Simulation summary

Calculations on t-Hf0.5Zr0.5O2 (P42/nmc) (in-plane cell vectors of the polar phase's (011) plane scaled by +1% biaxial strain, own orientation of lowest energy, one special quasi-random Hf16Zr16O64 cell) with r2SCAN+rVV10 yield a mass density of 8.165 g/cm3 and an effective frequency of the polar phonons of 104 cm⁻¹.
Calculations on polar orthorhombic (Pca21) ZrO2 with Ba on 3.12% of the cation sites and compensating vacancies on 1.56% of the O sites ((111) growth plane, 0% biaxial strain, disorder represented by a single quasi-random Zr31BaO63 supercell) with r2SCAN+rVV10 yield a mass density of 6.029 g/cm3 and an effective frequency of the polar phonons of 300 cm⁻¹.
Calculations on randomly placed Si atoms on Mo sites in Mo (Im-3m) (6.0 per 100 lattice sites) with DFT (PBEsol) yield a ρ of 10.2 g/cm3 and a (V − V_perfect)/V_perfect at equal number of lattice sites (uncertainty ≥ 0.5 pp) of -1.2 %.
Calculations on solid Ti(C6H8N)(NMe2)2Cl (C6H8N has SMILES Cc1ccc(C)[n-]1) (P21/c phase, molecular solid, 4 formula units in each primitive cell) with rev-vdW-DF2 yield a density of 1.362 g/cm3 and a unique-axis cell parameter of 11.990 Å.
With r2SCAN+rVV10, we obtain for wurtzite Al0.67Sc0.33N alloyed with La at 8.33% of the cation sites ((0001) growth plane, +3% biaxial strain, disorder represented by a single quasi-random Al28Sc16La4N48 supercell) a mass density of 3.743 g/cm3, an effective frequency of polar phonons polarised perpendicular to c of 516 cm⁻¹ and an ω_eff,∥ of the polar phonons (∥ c) of 393 cm⁻¹.
With rev-vdW-DF2, we obtain for solid Mo(C16H20)H2 (C16H20 has SMILES CC(C)(c1ccc[cH-]1)C(C)(C)c1ccc[cH-]1) (molecular crystal, space group C2/c, 4 formula units per primitive cell) a density of 1.605 g/cm3 and a unique-axis cell parameter of 7.559 Å.
With r2SCAN+rVV10, we obtain for Zn and Si co-doped wurtzite GaN (25% and 25% of cation sites, respectively) (stress-free, Ga24Zn12Si12N48 SQS supercell, one configuration) a mass density of 5.534 g/cm3, an effective frequency of polar phonons polarised perpendicular to c of 553 cm⁻¹ and an ω_eff,∥ of the polar phonons (∥ c) of 546 cm⁻¹.
With DFT (PBEsol), we obtain for a-Ir65O35 (generated by melt quenching) (remark: its elements have begun to separate, so it may depend on the cell's size; a learned potential made the glass) a mass density of 15.5 g/cm3.
Calculations on Ca and Si co-doped wurtzite AlN (16.7% and 16.7% of cation sites, respectively) (stress-free, Al32Ca8Si8N48 SQS supercell, one configuration) with r2SCAN+rVV10 yield a mass density of 3.237 g/cm3, an effective frequency of polar phonons polarised perpendicular to c of 593 cm⁻¹ and an ω_eff,∥ of the polar phonons (∥ c) of 526 cm⁻¹.
Calculations on Ce-doped monoclinic ZrO2 (P21/c) with 12.5% of cation sites substituted (in-plane cell vectors of the polar phase's (001) plane scaled by 0% biaxial strain, own orientation of lowest energy, one special quasi-random Zr28Ce4O64 cell) with r2SCAN+rVV10 yield a mass density of 6.016 g/cm3 and an effective frequency of the polar phonons of 334 cm⁻¹.
Calculations on (Y, Nb) co-doped monoclinic HfO2 (P21/c) with 6.25% Y and 6.25% Nb on the cation sites (stress-free, Hf28Y2Nb2O64 SQS supercell, one configuration) with r2SCAN+rVV10 yield a mass density of 9.621 g/cm3 and an effective frequency of the polar phonons of 339 cm⁻¹.
With r2SCAN+rVV10, we obtain for charge-compensated Yb-doped tetragonal HfO2 (P42/nmc) with Yb on 18.8% of cation sites and vacancies on 4.69% of O sites (stress-free, Hf26Yb6O61 SQS supercell, one configuration) (remark: the tetragonal cell is distorted, and is tetragonal only on average; nearer to cubic than to tetragonal) a mass density of 10.395 g/cm3 and an effective frequency of the polar phonons of 255 cm⁻¹.